Simulation summary

Ba2SrSnN (space group P4/mmm, no. 123) by r2SCAN+rVV10 => mean Bader basin volume (Ba) 28.9 Å³, mean Bader basin volume (Sr) 21.8 Å³, mean Bader basin volume (Sn) 58.6 Å³, mean Bader basin volume (N) 19.7 Å³
AlNbO4 (space group P2/c) by r²SCAN => mean Bader basin volume (Al) 3.2 Å³, mean Bader basin volume (Nb) 8.9 Å³, mean Bader basin volume (O) 12.0 Å³
Ba6RhAu3 (space group P21/c, no. 14) by r²SCAN => mean Bader basin volume (Ba) 35.4 Å³, mean Bader basin volume (Rh) 40.5 Å³, mean Bader basin volume (Au) 48.0 Å³
Hf3ZrN (space group Pm-3m, no. 221) by r²SCAN => mean Bader basin volume (Hf) 19.4 Å³, mean Bader basin volume (Zr) 21.2 Å³, mean Bader basin volume (N) 12.2 Å³
SrZnGaAl2 (space group Imm2) by r²SCAN => mean Bader basin volume (Sr) 19.1 Å³, mean Bader basin volume (Zn) 20.8 Å³, mean Bader basin volume (Ga) 28.3 Å³, mean Bader basin volume (Al) 18.1 Å³
SrCeAg2F8 (space group Pmmm, no. 47) by r²SCAN => mean Bader basin volume (Ag) 19.1 Å³, mean Bader basin volume (Sr) 16.5 Å³, mean Bader basin volume (Ce) 15.1 Å³, mean Bader basin volume (F) 14.2 Å³
ordered YGa2.5Al0.5 (space group I4/mmm, no. 139) by r²SCAN => mean Bader basin volume (Y) 15.2 Å³, mean Bader basin volume (Ga) 20.8 Å³, mean Bader basin volume (Al) 18.4 Å³
Y3CAs (space group Cmcm) by r²SCAN => mean Bader basin volume (Y) 17.5 Å³, mean Bader basin volume (C) 21.3 Å³, mean Bader basin volume (As) 34.5 Å³
Ba2GdPuO6 (space group Fm-3m, no. 225) by r2SCAN+U => mean Bader basin volume (Ba) 24.9 Å³, mean Bader basin volume (Gd) 13.8 Å³, mean Bader basin volume (Pu) 14.1 Å³, mean Bader basin volume (O) 15.1 Å³
Ce2Co3Ge5 (space group Ibam) by r²SCAN => mean Bader basin volume (Ce) 19.3 Å³, mean Bader basin volume (Co) 13.9 Å³, mean Bader basin volume (Ge) 17.4 Å³
Tl2LaInCl6 (space group P21/c, no. 14) by r2SCAN+rVV10 => mean Bader basin volume (Tl) 31.5 Å³, mean Bader basin volume (La) 20.6 Å³, mean Bader basin volume (In) 30.1 Å³, mean Bader basin volume (Cl) 33.8 Å³
Y2Ni4GeP3 (space group P4mm, no. 99) by r²SCAN => mean Bader basin volume (Y) 14.1 Å³, mean Bader basin volume (Ni) 12.0 Å³, mean Bader basin volume (Ge) 17.1 Å³, mean Bader basin volume (P) 16.8 Å³